First-principles data

PBE0 run on rhombohedral ScIn2GaO6 [No. 146], lead on the gallium site, substituted fraction x = 1/4 (remark: doubtful) finished: cell spin magnetic moment = 1 μB
DFT (PBE) run on orthorhombic Al4PAs2Sb [No. 25], selenium on the phosphorus site, substituted fraction x = 1/4 (remark: doubtful) finished: cell spin magnetic moment = 0.328 μB, highest spin moment of any atom = 0.048 μB
mBJ run on monoclinic SnGe2N4 [No. 9], iron on the germanium site (site 2 of 2), 12.5% Fe doping finished: cell spin magnetic moment = 4 μB, highest spin moment of any atom = 3.827 μB
r2SCAN meta-GGA run on trigonal In6SbAs2P3 [No. 157], lead on the indium site (next to 1 As and 3 P), 16.7% Pb doping (remark: doubtful) finished: cell spin magnetic moment = 0.375 μB, highest spin moment of any atom = 0.054 μB
PBE+D3(BJ) run on epsilon-InSe [P-6m2], Hg substituting for In (site 2 of 2), 1 in 16 (remark: doubtful: the moment doesn't fit the electron count, so bands are partly filled on this k-mesh) finished: cell spin magnetic moment = 0.548 μB, highest spin moment of any atom = 0.029 μB
PBE+D3(BJ) run on Cu2GaAlS4 [I-4], neutral Cu vacancy (site 1 of 2), under +2.25% of biaxial strain in the (001) plane, 32-atom cell (remark: doubtful) finished: cell spin magnetic moment = 0.924 μB
DFT (PBE) run on tetragonal Zn2SiO4 [No. 122], neutral silicon vacancy, 28 atoms per supercell finished: cell spin magnetic moment = 4.001 μB, highest spin moment of any atom = 0.662 μB
DFT (PBEsol) run on trigonal Ga5AlP6 [No. 156], neutral phosphorus vacancy (site 5 of 6), 48 atoms per supercell (remark: doubtful: the moment doesn't fit the electron count, so bands are partly filled on this k-mesh) finished: cell spin magnetic moment = 0.520 μB, highest spin moment of any atom = 0.042 μB